Within r²SCAN, a Ga atom (bonded to 4 O; 3.62 Å from the defect) at an O vacancy holding two H (charge 0; as two H on metals; the missing O was bonded to 1 Ga and 3 Zn; nearest metals Ga at 1.8 Å, Zn at 2.1 Å, Zn at 2.2 Å, Zn at 3.1 Å and Zn at 3.2 Å) in amorphous gallium zinc oxide with an atomic Ga:Zn ratio of 1:2 (remark: such values missed their lab check; a learned potential made the glass; includes a lasting rearrangement of the glass) is found to have a ⁷¹Ga QCC (C_Q) of 11.2 MHz and an EFG asymmetry parameter η of 0.51.
Within RPBE on rescaled r2SCAN geometries, an interstitial nitrogen atom in cubic NbC (Fm-3m, No. 225) (other low-energy position, N in place of a host C pushed off-site, N neighbors Nb ×6 and C ×1, N offset 0.21 Å from the nearest regular C lattice site) (remark: not checked against measurements) is found to have a relative energy E_rel with respect to the site most favoured by r2SCAN (N with 1 neighbouring C, no zero-point correction) of 0.03 eV.
P≡Si3 in place of •Si≡Si3 near the (001) Si/Al2O3 interface (0.6 Å into the silicon from its lower (001) interface with Al2O3 (interface 2)) was studied in HSE06 (remark: one site in one model), where its net spin moment, q = 0 equals 0.00 μ_B, its nearest-neighbour distance of the P atom (P–Si), q = 0 equals 2.286 Å and its Q(P) from IAO analysis, charge state 0 equals -0.28 e.
Within PBEsol on HSE06 geometries, Si on Y's site in cubic Y2O3 (Ia-3) (charge +2, spin 1/2, on the Y site with 6 O at a mean 2.28 Å, about C1 symmetry, nucleus: O with 3 Y at 2.23 to 2.34 Å, with the most spin) is found to have an a_iso(¹⁷O) of -21.9 MHz, an A_dip(¹⁷O) (A∥ = A_iso + 2A_dip) of -86.5 MHz, a ¹⁷O NQCC of -9.60 MHz and a Voronoi spin population of the atom of 0.590 electrons.
Within r²SCAN, an O atom (bonded to 1 In and 2 Ga; 3.58 Å from the defect) at an O vacancy holding one H (charge +1; as H on metal; the missing O was bonded to 1 In and 2 Ga; nearest metals Ga at 1.9 Å, Ga at 2.1 Å, In at 2.2 Å, Ga at 3.6 Å and Ga at 3.6 Å) in amorphous indium gallium oxide with an atomic In:Ga ratio of 1:5 (remark: such values missed their lab check; a learned potential made the glass) is found to have a ¹⁷O NMR quadrupolar coupling parameter C_Q of 6.11 MHz and an EFG asymmetry parameter η of 0.35.
Diffusion of the Ge_{Sc}-V_{Sc} complex in C-type Sc2O3 (path: the lowest for long-range travel, charge -2) was studied in PBEsol (remark: a rival form or path lies close; not checked against measurements), where its activation volume for migration (positive when the barrier increases with pressure) equals -2.0 Å^3, its rate of change of the diffusion barrier with equibiaxial tensile strain in the (001) plane, lowest value over orientations equals -110 meV/%, its dE_m/dε for in-plane biaxial strain, (001) plane (ε > 0 in tension, max. over orientations) equals 133 meV/%, its minimum strain derivative of the migration barrier over orientations, uniaxial stress along [110] (tensile strain positive) equals -103 meV/% and its maximum strain derivative of the migration barrier over orientations, uniaxial stress along [110] (tensile strain positive) equals 92 meV/%.
Within ωB97M-V//ωB97X-D3(BJ), the gas-phase protolysis MoCp2Cl2 + N2H4 → Mo(NH2NH)Cp2Cl + HCl (remark: this method missed its lab check on activation energies) is found to have an enthalpy change at 298 K from the separated reactants to the singlet activated complex of step 1 of 2 of 92.7 kJ mol⁻¹.
Ta_{i} diffusion in cubic CaF2 (Fm-3m, No. 225) (path: the lowest for long-range travel, charge +2) was studied in HSE06 (remark: the supercell may bias an open shell's anisotropy; not checked against measurements), where its lowest principal value of the elastic dipole difference, saddle point minus orientation-averaged ground state (positive = expansive) equals 2.0 eV, its middle eigenvalue of ΔP = P_saddle − ⟨P_ground state⟩, with ⟨ ⟩ the average over orientations (positive for lattice expansion) equals 8.7 eV and its largest principal value of the saddle-point elastic dipole tensor relative to the orientationally averaged ground-state dipole tensor (positive for lattice expansion) equals 12.5 eV.
NH2NH* → NHNH* + H* on Ir(100) was studied in RPBE//rev-vdW-DF2 (remark: not checked against measurements), where its reaction energy relative to isolated adsorbed species, without coadsorbate interactions equals -0.74 eV.
Within r²SCAN, Na_i at the Si-terminated core of the 90° Shockley partial in cubic SiC (F-43m, No. 216) (Burgers vector 1/6⟨112⟩, line along ⟨110⟩, glide plane (111), core structure: glide set, with the double-period reconstruction, one defect per 12.3 Å of line) is found to have a nearest-neighbor distance of Na at the dislocation core, charge state +1 of 2.17 Å, a Löwdin Q(Na), core site, charge state +1 of 0.80 e, a separation between the most favourable binding site and the centre of the dislocation core in charge state +1 of 1.6 Å and a percentage excess in Voronoi volume, in the pristine core, at its preferred site in charge state +1 of 5.3 %.
Within r2SCAN + T-matrix and Boltzmann transport, molybdenum replacing aluminum in zinc-blende AlSb (defect charge +1, spin moment 2 μ_B, concentration 1·10²⁰ cm⁻³, neglecting scattering by free electrons and holes) (remark: this method missed its lab check on dopants that give free carriers; the defect's scattering is probably a little low; leaves out scattering by the defect's spin or reorientation) is found to have a k_L (T = 200 K) of 38.6 W m-1 K-1, a k_L (T = 400 K) of 22.8 W m-1 K-1 and a k_L (T = 600 K) of 16.1 W m-1 K-1.
Fe on Al's site in wurtzite AlN (P63mc) (charge +2, 3 unpaired electrons) was studied in r²SCAN (remark: rough, as its electronic state depends on the k-points), where its shortest Fe–N interatomic distance equals 1.84 Å and its d(Fe–N) for the 2nd–4th nearest N atoms equals 1.85 Å.
Within r²SCAN, ZnSe (F-43m) with Cl on 3.12% of the Se sites (6.9×10²⁰ cm⁻³) (periodic array of neutral dopants, at the undoped r2SCAN lattice, no spin-orbit coupling) (remark: not checked against measurements; the sampled k-points may miss some valleys) is found to have a penetration of the Fermi level into the conduction band of 1.127 eV.
Within PBEsol on HSE06 geometries, tungsten replacing hafnium complexed with an oxygen vacancy in ordered Hf0.5Zr0.5O2 (Pc, No. 7) (polar orthorhombic phase, Hf and Zr in alternate (001) planes, charge -1, spin 1/2, on the O site with 1 Hf and 2 Zr at a mean 2.11 Å, about C1 symmetry, nucleus: O with 1 Hf at 2.06 Å, 1 W at 2.06 Å and 1 Zr at 2.26 Å, 2.06 Å from the atom with the most spin) (remark: this charge is never the stable one; the ground state is unsure) is found to have an a_iso(¹⁷O) of -1.71 MHz, an A_dip(¹⁷O) (A∥ = A_iso + 2A_dip) of -6.80 MHz and a Voronoi spin population of the atom of 0.062 electrons.
Within PBEsol (partly with r2SCAN force constants) + T-matrix, an interstitial hydrogen atom in cubic AlAs (in the q = -1 charge state) (remark: not checked against measurements; the defect's scattering is probably a little low; a charged defect's resonance can depend on the cell's size) is found to have a frequency of the lowest phonon-scattering resonance, sharp or broad, determined from scattering phase shifts of 1.8 THz.
Within r²SCAN, a Ga atom (bonded to 5 O; 3.95 Å from the defect) at an O vacancy holding one H (charge +1; as H on metal; the missing O was bonded to 1 Ga and 3 Zn; nearest metals Zn at 2.0 Å, Zn at 2.0 Å, Ga at 2.1 Å, Zn at 2.1 Å and Ga at 3.2 Å) in amorphous gallium zinc oxide with an atomic Ga:Zn ratio of 1:1 (remark: not checked against measurements; a learned potential made the glass; without the cell's charged background, about 0.2 eV higher per unit of positive charge; with the core hole its sign may differ) is found to have an initial-state Ga 1s binding energy relative to the average for gallium in the defect-free film of -0.24 eV and an initial-state Ga 1s core-level binding energy shift relative to the same atom in the defect-free structure of -0.10 eV.
the H3PO4-facilitated splitting of the Si–N linkage of SiF3-NHSi(NH2)3 (a molecular model of silicon nitride) by water in aqueous media (with 3 extra explicit water molecules and 1 M etchant, via an associative route) was studied in ωB97M-V/C-PCM//B3LYP-D4 (remark: this method missed its lab check), where its relative Gibbs energy of intermediate 3 (adduct, 25 °C, separated reactants = 0) equals -7.4 kJ mol⁻¹, its ΔG(isolated reactants → Si–N cleavage TS4) at 25 °C equals -15.2 kJ mol⁻¹ and its Gibbs free energy of the product complex relative to the separated reactants at 25 °C equals -43.8 kJ mol⁻¹.
Within one-shot HSE06 on r2SCAN+rVV10 orbitals and geometries, the 6-cation-layer unsupported (010) slab of polar Pmn2_1 HfO2 (indices for (a, b, c) = (3.4, 5.1, 3.8) Å, 1 H2O(ads) per 26 Å² on each side) (remark: the same calculation in r2SCAN+rVV10 missed its lab check) is found to have a surface energy σ (mean of both faces, relative to the crystal and free H2O at 0 K) of 0.40 J m-2 and an E_ads per H2O on the clean slab (negative if exothermic) of -0.762 eV.
A C atom (bonded to O and Mo, and to Ti of the surface) of intact adsorbed Mo(CO)6 on bare C54-TiSi2(001) (coverage 0.64 per nm²) was studied in r2SCAN+rVV10 (remark: the thin slab distorts; the surface is metastable, as it has a lower form; at best metastable, as a reacted form is lower), where its r(C-O) equals 1.20 Å, its r(C-Mo) equals 2.00 Å, its d(C–Ti_surf) equals 2.38 Å and its vertical distance above the highest heavy atom of the adsorbate-free surface equals 2.1 Å.
The band of the antisymmetric Mo-F stretch of F bonded to two Co and Mo (mixed with the symmetric Co-F stretch of F bonded to two Co and Mo; one mode per cell) at the reacting site after the step MoF6 → MoF5* + F* on pristine Co(0001) slab (0.8 nm² surface cell) was studied in r2SCAN+rVV10 (remark: such values missed their lab check in r2SCAN+rVV10; the product may have lower forms), where its harm. freq. equals 327 cm^-1.
Within RPBE + harmonic transition-state theory on rescaled rev-vdW-DF2 geometries and vibrations, inward diffusion of H at the Si/Ti-terminated Ti5Si3(0001) surface (2.1 H atoms/nm², from its most stable site on the surface to that up to 2.15 Å deep, no tunneling) (remark: not checked against measurements) is found to have a lg(k/s⁻¹) at 200 °C of 4.7, a lg(k/s⁻¹) at 300 °C of 6.2 and a lg(k/s⁻¹) at 400 °C of 7.3.
A C atom (in C3H9Si; bonded to 3 H and Si; one of 3 alike) of reacted SiHMe3 (split into C3H9Si (on O) and H (on Zn)) on hydroxylated wurtzite ZnO(0001) surface with 5.6 OH per nm² in bridge sites (adsorbate coverage of 0.92 per nm²) was studied in r2SCAN on r2SCAN+rVV10 geometries (remark: the slab has an unscreened polarization field; other products may be lower), where its initial-state Bader charge of C (no core hole) equals -0.71 e, its QTAIM charge of C in the presence of the core hole, including the hole's charge equals -1.38 e, its extra electrons in the adsorbate's Bader volumes with the core hole relative to the ground state (overestimate of charge transfer) equals 0.09 and its initial-state ΔBE(C 1s) range across like atoms (max − min) equals 0.11 eV.
the aqueous cleavage of the Si-Si bond of SiF3-SiH2CH3 (a cluster model of carbon-doped silicon) by water (associative pathway in pure water, 3 extra explicit H2O) was studied in r2SCAN-D4/SMD//B3LYP-D4 (remark: this method missed its lab check), where its Gibbs energy change ΔG for forming the prereaction complex from the separated reactants at 25 °C equals 19.0 kJ mol⁻¹, its G_rel of the 1st TS (forming Si–O bond, 25 °C, zero at separated reactants) equals 22.5 kJ mol⁻¹, its Gibbs free energy of the first intermediate (adduct) relative to the separated reactants at 25 °C equals 12.2 kJ mol⁻¹, its ΔG(separated reactants → transition state 2) for forming the Si–O bond at 25 °C equals 44.3 kJ mol⁻¹, its ΔG(separated reactants → adduct Int2) at 25 °C equals 37.2 kJ mol⁻¹ and its Gibbs energy of the third transition state relative to the separated reactants (Si-Si breaks and H transfer, 25 °C) equals 110.6 kJ/mol.
gaseous TaO(OH)(OtBu)2 (name: bis(tert-butoxo)(hydroxo)oxotantalum) was studied in PBE0-D3(BJ)//ωB97X-D3(BJ) (remark: not checked against measurements; the ion is at best metastable), where its adiabatic electron affinity EA_ad (anion fragments into a weakly bound complex) equals 0.03 eV and its E(neutral) − E(anion) at the optimised anion geometry (weakly bound fragments) equals 3.55 eV.